At the r²SCAN+D3(BJ) level, ScY$_3$O$_6$ in R$\bar{3}$ (+2% uniaxial strain parallel to [11$\bar{2}$0]) shows a strain energy per atom of 3.306 meV atom⁻¹ and an applied uniaxial stress (σ > 0 for tension) of 3.797 GPa.
At the LDA level, NiCo$_3$ in Pm$\bar{3}$m shows a volume per atom of 10.0 Å³ per atom.
According to PBEsol, cesium dichlorobromide in P6$_3$/mmc (remark: without LO-TO splitting) has a highest-frequency Γ mode without LO–TO splitting of 303 cm^-1.
According to LDA, MoNbN in P4/nmm ((001) plane strained biaxially by -1%) has a N(E) within ~0.2 eV of E$_F$ of 0.290 states/eV per atom, a strain energy per atom of 5.622 meV atom⁻¹ and an average in-plane stress (tensile positive) of -7.457 GPa.
At the PET-OMAD-S (machine-learned potential) level, Hf$_4$CN in Cmmm shows a volume per atom of 15.5 Å³ per atom.
At the MACE-MPA-0 (machine-learned potential) level, Zr2CO in R-3m shows an isotropic shear modulus μ (Hill approximation) of 101.3 GPa, a polycrystalline Young's modulus (Hill) of 264.0 GPa, a second-order elastic constant C$_{11}$ of 357.3 GPa, a second-order elastic constant C$_{12}$ of 163.4 GPa, a second-order elastic constant C$_{13}$ of 147.0 GPa and a second-order elastic constant C$_{33}$ of 384.9 GPa.
At the PBEsol level, MgGeP$_2$O$_8$ in C2/m shows a static ε$_r$ of 8.9.
At the PET-OMAD-S+D3(BJ) (machine-learned potential) level, AlPS4 in I-4 shows a minimum optical phonon frequency ω$_{min}$ at the Γ point (imaginary modes negative) of 110.5 cm^-1, a mean κ$_{lat}$ (T = 300 K) of 5.135 W/mK, an in-plane (⊥ c) lattice thermal conductivity at 300 K of 4.523 W/mK, a c-axis κ$_{lat}$ at 300 K of 6.360 W/mK and a κ$_l$,avg (300 K, no isotope scattering) of 5.167 W/mK.
At the PBEsol level, ScSbO$_4$ in P2/c shows a minimum optical phonon frequency ω$_{min}$ at the Γ point (imaginary modes negative) of 156.9 cm^-1, a ⟨ε$_∞$⟩ of 4.640 and a long-wavelength refractive index n$_∞$ averaged over polarisation directions of 2.154.
At the r2SCAN level, germanium disulfide in Fdd2 (+1.6% uniaxial strain parallel to [010]) shows a minimum optical phonon frequency ω$_{min}$ at the Γ point (imaginary modes negative) of 35.95 cm^-1.
At the PET-OMAD-S (machine-learned potential) level, SnPbSe$_2$ in P4/mmm ((001) plane strained biaxially by -0.8%) (remark: without LO-TO splitting) shows a highest-frequency Γ mode without LO–TO splitting of 92 cm^-1.
At the mBEEF level, Ag$_3$Si in Pmm2 shows a N(E) within ~0.2 eV of E$_F$ of 0.281 states/eV per atom and a ⟨v$_F$⟩ of 9.677 10⁵ m/s.